| Formula | Case | Functional | Remark | Harmonic wavenumber [cm-1] | Harmonic wavenumber with D in place of H [cm-1] |
|---|---|---|---|---|---|
| SiO2(101) (α-cristobalite, 4.9 single silanols/nm²) | band of the Hf-O stretch of O bonded to C and Hf (mixed with the skeletal bend at O bonded to C and Hf; one mode per cell) at the reacting site after the step O-HfCl3* + glycol → O-HfCl2(OCH2CH2OH)* + HCl (earlier: HfCl4 binds at O-H and loses Cl as HCl), A_cell = 1.6 nm² | r²SCAN+rVV10 | such values missed their lab check in r2SCAN+rVV10; the product may have lower forms | 536 | 512 |